DFT results

compound, system, theory, remark, result
Zn on Al's site near the interface of amorphous Al2O3 on amorphous InGaZnO4, "5.0 Å into the amorphous Al2O3 from interface 1, at a site bonded to 5 O", HISS, one site in one model; the glass itself may hold the carrier; the same calculation in HSE06 missed its lab check, "Et − Ev (+1/0), a-InGaZnO₄ 0.72 eV"
Ga replacing Si near the interface of an amorphous SiO₂ layer on amorphous InGaZnO₄, "5.7 Å into the amorphous SiO2 from interface 2, at a site bonded to 4 O", TASK, one site in one model; a metastable level in HSE06; involves a charge at which the stack's own anions bond to each other; the same calculation in HSE06 missed its lab check, "Et − Ev (+1/0), a-InGaZnO₄ 0.23 eV"
defect complex of an oxygen vacancy and an added sulfur atom near the a-HfO₂/a-InGaZnO₄ heterointerface, 0.0 Å into the amorphous HfO2 from interface 1, TASK, one site in one model; a metastable level in HSE06; the glass itself may hold the carrier; the passivant doesn't stay bonded at the defect; the defect moves or rebonds away from this site; includes a wider rearrangement of the stack; the same calculation in HSE06 missed its lab check, "Et − Ev (+6/+5), a-InGaZnO₄ 2.45 eV"